Calculated properties

1. oxygen interstitial close to the amorphous ZrO2/amorphous Al2O3 interface, z = 5.3 Å into a-ZrO2 (z = 0 at interface 1), nearest bonded atoms 3 Zr at q = +2 and 3 Zr at q = -2: r2SCAN (remark: one site in one model; a metastable level in HSE06; its depth differs with its charge; the same calculation in HSE06 missed its lab check) Fermi level above the amorphous ZrO2 VBM at which charge states 0 and -1 have equal formation energy 1.50 eV